DFT results

Sc3Ni8Sn [R3m] by r²SCAN => mean Bader basin volume (Sc) 10.5 Å³, mean Bader basin volume (Ni) 13.8 Å³, mean Bader basin volume (Sn) 18.8 Å³
PON [P1] by r²SCAN => mean Bader basin volume (P) 3.1 Å³, mean Bader basin volume (O) 15.1 Å³, mean Bader basin volume (N) 19.2 Å³
RhTe [P63/mmc] by r²SCAN => mean Bader basin volume (Rh) 17.1 Å³, mean Bader basin volume (Te) 22.9 Å³
SrAl3 [P63/mmc] by r²SCAN => mean Bader basin volume (Sr) 20.6 Å³, mean Bader basin volume (Al) 25.5 Å³
ordered K0.25Na0.75H [I4/mmm] by r²SCAN => mean Bader basin volume (K) 20.8 Å³, mean Bader basin volume (Na) 10.6 Å³, mean Bader basin volume (H) 19.2 Å³
Zr2Ru5InB2 [P4/mbm] by r²SCAN => mean Bader basin volume (Zr) 12.7 Å³, mean Bader basin volume (Ru) 16.7 Å³, mean Bader basin volume (In) 15.3 Å³, mean Bader basin volume (B) 7.8 Å³
CsLuP2Se7 [C2] by r2SCAN+rVV10 => mean Bader basin volume (Cs) 39.4 Å³, mean Bader basin volume (Lu) 14.8 Å³, mean Bader basin volume (P) 14.9 Å³, mean Bader basin volume (Se) 34.9 Å³
Ca2Zn2As3 [C2/m] by r²SCAN => mean Bader basin volume (Ca) 14.0 Å³, mean Bader basin volume (Zn) 15.3 Å³, mean Bader basin volume (As) 31.1 Å³
Sn5Se6 [C2/m] by r2SCAN+rVV10 => mean Bader basin volume (Sn) 21.8 Å³, mean Bader basin volume (Se) 31.4 Å³
CoPdSe4 [P2/m] by r2SCAN+rVV10 => mean Bader basin volume (Co) 10.3 Å³, mean Bader basin volume (Pd) 15.8 Å³, mean Bader basin volume (Se) 21.7 Å³
AuHfN [I4/mmm] by r²SCAN => mean Bader basin volume (Au) 23.3 Å³, mean Bader basin volume (Hf) 11.7 Å³, mean Bader basin volume (N) 13.6 Å³
CoNi3Cu2 [P-3m1] by r²SCAN => mean Bader basin volume (Co) 10.6 Å³, mean Bader basin volume (Ni) 11.0 Å³, mean Bader basin volume (Cu) 11.0 Å³
Sr2LaRh9 [R-3m] by r²SCAN => mean Bader basin volume (Sr) 16.7 Å³, mean Bader basin volume (La) 19.9 Å³, mean Bader basin volume (Rh) 18.3 Å³
Sc4AsS2 [Cmcm] by r²SCAN => mean Bader basin volume (Sc) 12.9 Å³, mean Bader basin volume (As) 32.6 Å³, mean Bader basin volume (S) 25.0 Å³
Na3Ba3AsP2 [P-62m] by r2SCAN+rVV10 => mean Bader basin volume (Na) 10.5 Å³, mean Bader basin volume (Ba) 30.0 Å³, mean Bader basin volume (As) 50.6 Å³, mean Bader basin volume (P) 42.6 Å³
NbRhZn [P63/mmc] by r²SCAN => mean Bader basin volume (Nb) 14.0 Å³, mean Bader basin volume (Rh) 18.3 Å³, mean Bader basin volume (Zn) 12.3 Å³
Y4SiPTe2 [P2/m] by r2SCAN+rVV10 => mean Bader basin volume (Y) 16.2 Å³, mean Bader basin volume (Si) 34.6 Å³, mean Bader basin volume (P) 32.4 Å³, mean Bader basin volume (Te) 39.8 Å³
Li7N2At [R3m] by r²SCAN => mean Bader basin volume (Li) 3.6 Å³, mean Bader basin volume (N) 29.1 Å³, mean Bader basin volume (At) 56.9 Å³
Cu5Zn7Ga [Imm2] by r²SCAN => mean Bader basin volume (Cu) 12.8 Å³, mean Bader basin volume (Zn) 14.0 Å³, mean Bader basin volume (Ga) 15.8 Å³
Sr2Ni2Ge [C2/c] by r²SCAN => mean Bader basin volume (Sr) 20.0 Å³, mean Bader basin volume (Ni) 21.8 Å³, mean Bader basin volume (Ge) 26.1 Å³
FeGa(BO3)2 [R-3] by r2SCAN+U => mean Bader basin volume (Fe) 7.6 Å³, mean Bader basin volume (Ga) 6.9 Å³, mean Bader basin volume (B) 1.4 Å³, mean Bader basin volume (O) 11.8 Å³
CsAg2BrCl2 [P21/m] by r2SCAN+rVV10 => mean Bader basin volume (Cs) 37.8 Å³, mean Bader basin volume (Ag) 20.3 Å³, mean Bader basin volume (Br) 32.6 Å³, mean Bader basin volume (Cl) 30.9 Å³
ScPSe2S2 [P-1] by r2SCAN+rVV10 => mean Bader basin volume (Sc) 10.8 Å³, mean Bader basin volume (P) 12.3 Å³, mean Bader basin volume (Se) 30.6 Å³, mean Bader basin volume (S) 27.7 Å³
Ti3Nb3Sb2 [Pmm2] by r²SCAN => mean Bader basin volume (Ti) 12.6 Å³, mean Bader basin volume (Nb) 18.4 Å³, mean Bader basin volume (Sb) 25.6 Å³